optB88-vdW//rev-vdW-DF2 run on splitting of surface-bound CH₃CH(CH₃)OH into surface-bound CH₃C(CH₃)OH and H on the iridium (111) surface already carrying 1.9 cyclopentadienyl ligands per square nanometer, cell cross-section 1.61 nm^2 (remark: the same calculation in rev-vdW-DF2 missed its lab check on clean surfaces' barriers; the layer has a lower arrangement that the search missed; it binds differently on the clean surface; the clean surface's cell may differ in width) finished: ΔEa,app (covered − clean), with gas-phase reference states = 0.14 eV
optB88-vdW//rev-vdW-DF2 run on the reaction Rh(EtCp)(cod)* → Rh(cyclo[CCH2CH2CHCHCH2CH2CH])(EtCp)* + H* on Rh(211) precovered with 1.1 (EtCp) per nm², 1.78 nm² cell, cod: 1,5-cyclooctadiene (remark: the same calculation in rev-vdW-DF2 missed its lab check on clean surfaces' barriers; DFT didn't follow the whole path; it binds differently on the clean surface) finished: ΔEa,app (covered − clean), with gas-phase reference states = 0.42 eV
optB88-vdW//rev-vdW-DF2 run on reaction Ru(Me-amd)2(CO)2* → Ru(Me-amd)2(CO)* + CO* on Ru(0001) precovered with 4.4 C2H5 per nm², 1.59 nm² cell, Me-amd: N,N'-dimethylacetamidinate (remark: the same calculation in rev-vdW-DF2 missed its lab check on clean surfaces' barriers; the barrier may be too high, as the path starts above the reactants' lowest state; the layer rearranges into a higher form than its reference, and a lower one may exist; the search may have missed a lower arrangement of the layer; the clean surface was searched harder than the layer; it binds differently on the clean surface) finished: ΔEa,app (covered − clean), with gas-phase reference states = 2.68 eV
optB88-vdW//rev-vdW-DF2 run on reaction MoCp(CO)2(NO)* → Mo(CO)2(NO)* + (Cp)* on Mo(110) precovered with 6.8 O per nm², cell cross-section 1.75 nm^2 (remark: the same calculation in rev-vdW-DF2 missed its lab check on clean surfaces' barriers; DFT didn't follow the whole path; the saddle is mainly another motion than the bond's breaking; the clean surface's value is doubtful) finished: ΔEa,app (covered − clean), with gas-phase reference states = 1.54 eV